Computed values

When the isolated neutral Ne–Si diatomic system (lowest electronic state found, relative to the separated-atom limit) is calculated with scalar-relativistic PBE0 (remark: not checked against measurements), the V(r = 0.8 Å) is 85.93 eV, the V(r = 0.9 Å) is 50.37 eV, the V(r = 1 Å) is 30.15 eV, the V(r = 1.1 Å) is 18.50 eV, the V(r = 1.2 Å) is 11.67 eV and the V(r = 1.3 Å) is 7.567 eV.
We ran scalar-relativistic r2SCAN on the isolated neutral Nb–Os diatomic system (lowest electronic state found, relative to the separated-atom limit) (remark: not checked against measurements; lacks spin-orbit coupling, which matters here) and found that its V(r = 1.8 Å) is -3.613 eV and its V(r = 2 Å) is -5.008 eV.
When an isolated pair of neutral O and Lu atoms (lowest electronic state found, relative to the separate atoms) is calculated with scalar-relativistic MP2 (remark: not checked against measurements), the V(r = 0.5 Å) is 829.0 eV, the V(r = 0.6 Å) is 451.6 eV, the V(r = 0.7 Å) is 248.4 eV, the V(r = 0.8 Å) is 137.3 eV, the V(r = 0.9 Å) is 75.69 eV and the V(r = 1 Å) is 41.45 eV.
When the isolated neutral B–Mo diatomic system (lowest electronic state found, relative to the separated-atom limit) is calculated with scalar-relativistic Hartree-Fock (remark: not checked against measurements), the V(r = 0.125 Å) is 9735.9 eV, the V(r = 0.15 Å) is 7034.2 eV, the V(r = 0.2 Å) is 4120.4 eV, the V(r = 0.25 Å) is 2678.7 eV, the V(r = 0.3 Å) is 1802.4 eV and the V(r = 0.35 Å) is 1236.4 eV.